{"compound": "orthorhombic UBaO4", "space_group": "Pbcm", "method": "HSE06", "calculated band gap [eV]": 4.04}
{"compound": "monoclinic Cd7Mg16GeSe8S16", "space_group": "Pm", "method": "HSEsol", "calculated band gap [eV]": 2.08}
{"compound": "trigonal Nb6Mg3O11", "space_group": "P-3m1", "method": "HSE06", "calculated band gap [eV]": 1.23}
{"compound": "orthorhombic ZrTmKSe4", "space_group": "Pnma", "method": "r2SCAN+rVV10", "remark": "4f levels left out", "calculated band gap [eV]": 1.10}
{"compound": "tetragonal Ga2ZnSiAs4", "space_group": "I-42m", "method": "r²SCAN", "calculated band gap [eV]": 1.28}
{"compound": "triclinic In31GdO48", "space_group": "P1", "method": "HSE06", "calculated band gap [eV]": 1.62}
{"compound": "orthorhombic Sc3Gd2Rb5O10", "space_group": "Cmcm", "method": "HSE06", "calculated band gap [eV]": 4.99}
{"compound": "Sc2CoAs", "space_group": "Pmmn", "method": "r²SCAN", "calculated band gap [eV]": 0.00}
{"compound": "triclinic Bi2O3", "space_group": "P1", "method": "r²SCAN", "calculated band gap [eV]": 2.48, "experimental value": "Bi2O3 (phase not stated): band gap = 2.8 eV (n-type electrode)"}
{"compound": "tetragonal SnPt2Sc3Cs", "space_group": "I4/mmm", "method": "r²SCAN", "calculated band gap [eV]": 0.00}
{"compound": "CuPt-type In0.5Ga0.5As", "method": "HSE06", "calculated band gap [eV]": 0.50, "experimental value": "In0.5Ga0.5As (alloy): band gap = 0.8 eV (polycrystal, 100 K, direct, n = 5e16 to 2.5e18 cm-3, photoconductivity)"}
{"compound": "PbCl2-type EuF2", "method": "HSE06", "calculated band gap [eV]": 3.15}
{"compound": "orthorhombic CuGeSi3As3", "space_group": "Pmn21", "method": "HSE06", "calculated band gap [eV]": 0.62}
{"compound": "CsMgHfF7", "space_group": "Cmcm", "method": "r2SCAN+rVV10", "calculated band gap [eV]": 7.53}
{"compound": "Cs2TeBrClF4", "space_group": "P-1", "method": "DD-r2SCANH with spin-orbit coupling", "calculated band gap [eV]": 6.62}
{"compound": "orthorhombic Rb2Te3", "space_group": "Cmc21", "method": "r2SCAN+rVV10", "calculated band gap [eV]": 0.76}